First-principles data

When La2Ni2Al [P4/mbm] is calculated with r²SCAN, the CIELAB lightness is 81, the colour parameter a* is -1, the color parameter b* is 0.00 and the chroma (C*ab) is 1. We ran r²SCAN+rVV10 on VInSe2 [No. 8] and found that its width of the fully spin-polarized energy window below the VBM is 0.26 eV and its width of the fully spin-polarized energy window above the CBM is 0.31 eV. When molybdenum(IV) oxide (MoO2) [No. 62] is calculated with r²SCAN+U, the mean Bader atomic volume of molybdenum is 10.9 Å3 and the mean Bader atomic volume of oxygen is 12.4 Å3. We ran r²SCAN on ZnRh2Ta [No. 139] and found that its interband ε2 at 3 eV is 21 and its interband ε2 at 5 eV is 12. When SrPd(PO4)2 [P-3] is calculated with r²SCAN shifted to the HSE06 gap, the refractive index perpendicular to the c axis at 589 nm is 2.17 and the refractive index along the c axis at 589 nm is 2.31. We ran r²SCAN on LaMgAl3 [I-4m2] and found that its lanthanum electric field gradient (Vzz) is 6.43 ×10²¹ V/m², its ηQ(La) is 0.00, its magnitude of CQ(La) is 32.0 MHz, its highest ν_NQR(La) is 6.86 MHz, its magnesium electric field gradient (Vzz) is -1.20 ×10²¹ V/m² and its ηQ(Mg) is 0.00. We ran r²SCAN+U+rVV10 on VSrKCl6 [No. 163] and found that its density of states effective mass for electrons is 4.3 mₑ, its effective density of states for electrons at room temperature is 2.2e+20 cm⁻³, its energy separation to the next conduction band of the same spin is 0.00 eV, its spin splitting between the conduction band edges is 1.22 eV, its effective mass of holes is 20 mₑ and its m*_DOS,h is 11 mₑ. When Sc5W2C7 [Cmmm] is calculated with r²SCAN, the average Bader charge of Sc is 1.68 e, the average Bader charge of W is 0.96 e and the average Bader charge of C is -1.47 e.